Calculated properties

Formula; Symmetry; Case; Method; Remark; Result
Mg4SSe3; Pm; -; DFT (PBEsol); -; atomic volume 25.2 Å³ per atom
FeMgSe₂; Cm; -; PET-OMat-S (machine-learned potential); -; incompressibility 49 GPa
Al₄HgNiMn₂; Pmmm; -; WC; doubtful: it includes the strain energy of another functional's geometry; ΔE_f -0.15 eV per atom
RuNiSi2; P21; -2% uniaxial strain along [001]; DFT (PBEsol); -; atomic volume 11.9 Å³ per atom